compound, space group, case, theory, remark, result
Ga3AlN2SbP, Pm, 2 + 2 superlattice, DFT (LDA), -, volume 16.8 Å³ per atom
BiSbSe3, -, "two-dimensional crystal, bilayer, 180° twist, Se on top of Sb", DFT (LDA), -, computed smallest direct gap 0.440 eV
AuLuGe, "P63mc, hexagonal", -, DFT-r2SCAN, -, density of states within about 0.4 eV of the Fermi level 0.131 states/eV per atom
MoTe2 (molybdenum(IV) telluride), -, "two-dimensional crystal, two monolayers stacked with a 180° twist, tellurium over hollow sites", r²SCAN+rVV10, -, ionization energy 5.05 eV
WCs2Br3Cl3, "R-3m, rhombohedral", "(2,2) superlattice", DFT-r2SCAN, doubtful, density of states within about 0.4 eV of the Fermi level 0.803 states/eV per atom
DyLuIr6B4, P6/mmm, 1 + 1 superlattice, DFT-PBEsol, -, formation energy -0.69 eV per atom
CoMoTa2, "Fm-3m, cubic", -, MACE-MPA-0 (machine-learned potential), -, formation energy -0.16 eV per atom
ordered LiTa0.5Nb0.5O3, "R3, rhombohedral", "(2,2) superlattice", DFT-PBEsol, -, volume 10.5 Å³ per atom
In2MnAlO6, P-6m2, 1 + 1 superlattice, DFT-PBEsol, -, density 6.017 g/cm³; mean distance to the nearest neighbour 1.960 Å; lattice constant a 3.315 Å; lattice constant c 11.82 Å; mean distance from Mn to its 5 nearest neighbours 1.921 Å; mean distance from Al to its 5 nearest neighbours 1.900 Å
ordered Sc0.5Ga0.5N, "C2/m, monoclinic", -, DFT-PBEsol, -, volume 10.4 Å³ per atom
Fe2Sb2PS, "Pm, monoclinic", -, DFT (LDA), -, formation energy -0.33 eV per atom
Ni2FeMnGe2, "P-3m1, trigonal", "(1,1) superlattice", revPBE, -, magnetic moment 0.94 μB per atom
GaTe (gallium monotelluride), -, "two-dimensional crystal, two monolayers stacked with a 180° twist, tellurium over hollow sites", DFT (LDA), -, electron affinity 4.28 eV
PbCaCl4, "R-3m, rhombohedral", "(1,1) superlattice", GLLB-SC, doubtful, hole mass (harmonic mean over directions) 1.095 m_e
NiPdSiGe, "P21, monoclinic", "(2,2) superlattice", SCAN, -, density of states within about 0.4 eV of the Fermi level 0.313 states/eV per atom
Cu4Ag2PtNi, "P4/mmm, tetragonal", "(1,1) superlattice", DFT-PBEsol, -, density of states within about 0.4 eV of the Fermi level 0.412 states/eV per atom